Computed values

Compound  Symmetry  Case  Functional  Work function φ [eV]  lab value
Ni4SiB  #11  (10-1) face, ISPIN = 1  r2SCAN  4.99  -
NiAl2  Fm-3m  (111) surface, no spin  r2SCAN  4.17  -
Y3Ni2B2N3  #139  (112) face, ISPIN = 1  r2SCAN  2.86  -
Zr3BSe2  #194  (10-10) face  r2SCAN  3.91  -
Ti3O  R-3c  (01-12) surface  r2SCAN  3.79  -
FeCoGe2  #4  (100) face  r2SCAN  4.56  -
NaLi2Ga9Sn3P12  #156  (11-20) face  r2SCAN+rVV10  4.88  -
L12 ZrIr3  #221  (110) face  r2SCAN+rVV10  4.48  -
YRhC  #131  (103) face  r2SCAN  3.52  -
Mn3RhPd2  #12  (310) face  r2SCAN  4.50  -
TiTaB2  P21/m  (001) surface  r2SCAN  3.50  -
DyTaB4  #191  (0001) face  r2SCAN  3.39  -
Hf3NiGe3  #12  (20-1) face, ISPIN = 1  r2SCAN  4.44  -
HfBi  #129  (001) face  r2SCAN+D4  4.47  -
LiFe2Ru6Al3  Immm  (100) surface  r2SCAN  4.67  -
C40 TaSi2  P6222  (11-22) surface  r2SCAN+rVV10  4.62  TaSi2 (P6222): work function 4.71 eV (298 K)